First-principles data

Ga₆Al₂P₅Sb₃ [R3m], neutral P antisite on the Al site (P_Al) (site 2 of 2), 48-atom supercell by HSE06 => calculated E_LUMO − E_HOMO 0.065 eV
chalcopyrite copper indium ditelluride by rev-vdW-DF2 => calculated E_LUMO − E_HOMO 0.000 eV
Cu₈Hg₄Sn₄Te₁₅I [Cm] by HSE06 => calculated E_LUMO − E_HOMO 0.000 eV
InAl₂PAs₂ [P3m1], Si-for-Al substitution (Si_Al) (site 4 of 4), 1-in-16 replacement by r2SCAN+D3(BJ) (remark: doubtful: the moment doesn't fit the electron count, so bands are partly filled on this k-mesh) => calculated E_LUMO − E_HOMO 0.000 eV
SrCrF₄ [I4/mcm], neutral Sr self-interstitial (Srᵢ), 24-atom supercell by PBEsol => calculated E_LUMO − E_HOMO 0.267 eV
CsK₁₁Ga₁₂H₁₂ [P1], distant pair by SCAN+rVV10 => calculated E_LUMO − E_HOMO 0.000 eV
Ga₄PAs₂Sb [P4̄2m], N-for-As substitution (N_As), 1-in-8 replacement by r²SCAN => calculated E_LUMO − E_HOMO 0.129 eV
zirconium orthogermanate [C2/c], Ag-for-Zr substitution (Ag_Zr), 1-in-4 replacement by revM11 => calculated E_LUMO − E_HOMO 5.778 eV, net spin magnetization integrated over the cell 1 μ_B, max. atomic spin moment ms 0.286 μ_B